DFT results

(01$\bar{1}$5)-oriented Zr$_4$O surface (R$\bar{3}$) | DFT-PBEsol | specific surface energy 2.10 J m-2
zircon-type TmAsO$_4$ | DFT-HSE06 (remark: 4f levels left out) | calculated E$_g$ (direct) 6.04 eV | calculated E$_g$^SOC 6.04 eV
GeSeS (I212121), (110) surface | r2SCAN+rVV10 | ionization potential (IP) 6.19 eV
Cu$_2$CdGeSe$_3$S (Cm) | derived from HSE06, and from the study of doping limits (r2SCAN+rVV10, against HSE06's band edges) | separation of the n-type and p-type Fermi-level pinning energies 0.63 eV
(210)-oriented ZrMoSi surface (Pnma) | DFT-r2SCAN (remark: on (210), next to Mo and Zr) | E$_{ads}$(dissociated NH$_3$, adjacent fragments, r2SCAN) -2.16 eV
Ti$_2$AsS (P$\bar{6}$m2) | DFT-r2SCAN | volume 16.4 Å3/atom
YTaN$_2$ (R$\bar{3}$m) | DFT-r2SCAN | magnetic moment 0.00 μB per atom
Pd4AuB (C2/c) | DFT-r2SCAN | mass per unit volume 12.28 g/cm^3 | signed distance to the hull of all other phases (positive above) -4 meV atom⁻¹ | atomisation energy per atom 4.57 eV/atom | N(E$_F$) 0.30 per eV per atom
Y$_3$Co$_2$Al$_9$ (Immm) | DFT-r2SCAN | shear modulus 73 GPa | elastic modulus 174 GPa
CuTaF$_6$ (R$\bar{3}$) | r2SCAN+rVV10 | bulk modulus B$_0$ 27 GPa
Tl2Pt2O7 (Fd-3m) | DFT-r2SCAN | enthalpy of formation -0.85 eV/atom
Pb$_3$SnSe$_4$ (Pm$\bar{3}$m) | r2SCAN+rVV10 | enthalpy of formation -0.61 eV/atom